We ran PBE+U on rhombohedral Co$_3$Li$_4$O$_8$Ru [R-3m] and found that its a-axis lattice constant is 5.932 Å and its cell parameter along the c axis is 14.58 Å.
When In2AlAs2Sb [P3m1] is calculated with PBEsol, the a-axis lattice constant is 4.304 Å, the cell parameter along the c axis is 10.58 Å, the ρ is 5.171 g/cm3 and the mean nearest-neighbour distance is 2.582 Å.
We ran r2SCAN on WMo7N8 [Cm] (-1.5% biaxial strain in the (010) plane) and found that its a-axis lattice constant is 9.893 Å, its cell parameter along the b axis is 5.824 Å, its cell parameter along the c axis is 5.549 Å, its ρ is 10.05 g/cm3, its mean nearest-neighbour distance is 2.136 Å and its smallest first-neighbour distance of molybdenum is 2.117 Å.
When monoclinic BaO$_2$STi [Pm] is calculated with PBE, the a-axis lattice constant is 4.913 Å, the cell parameter along the b axis is 3.793 Å, the cell parameter along the c axis is 4.994 Å, the ρ is 4.447 g/cm3, the mean nearest-neighbour distance is 2.119 Å and the cell angle beta (conventional cell) is 90.22 degrees.
When tetragonal O$_6$PbSrTi$_2$ [P4/mmm] (at 10 GPa) is calculated with r2SCAN, the a-axis lattice constant is 5.466 Å, the cell parameter along the c axis is 3.867 Å, the ρ is 6.994 g/cm3, the mean nearest-neighbour distance is 2.091 Å, the smallest first-neighbour distance of strontium is 2.718 Å and the maximum first-shell Sr–neighbour separation r$_{max}$ is 2.733 Å.
When trigonal GaGe$_2$SbTe$_5$ [P3m1] (+1.5% biaxial strain in the (0001) plane) is calculated with rev-vdW-DF2, the a-axis lattice constant is 4.255 Å, the cell parameter along the c axis is 16.49 Å, the ρ is 6.262 g/cm3, the mean nearest-neighbour distance is 2.943 Å, the smallest first-neighbour distance of antimony is 3.014 Å and the maximum first-shell Sb–neighbour separation r$_{max}$ is 3.201 Å.
We ran PBE on rhombohedral As$_5$Ga$_3$In$_4$P$_2$ [R3m] and found that its a-axis lattice constant is 4.195 Å, its cell parameter along the c axis is 72.31 Å, its ρ is 4.996 g/cm3, its mean nearest-neighbour distance is 2.536 Å, its smallest first-neighbour distance of gallium is 2.481 Å and its maximum first-shell Ga–neighbour separation r$_{max}$ is 2.545 Å.
When trigonal BGaP$_2$ [P3m1] is calculated with PBE, the a-axis lattice constant is 3.525 Å, the cell parameter along the c axis is 5.958 Å, the ρ is 3.691 g/cm3, the mean nearest-neighbour distance is 2.090 Å, the smallest first-neighbour distance of phosphorus is 1.984 Å and the maximum first-shell P–neighbour separation r$_{max}$ is 2.360 Å.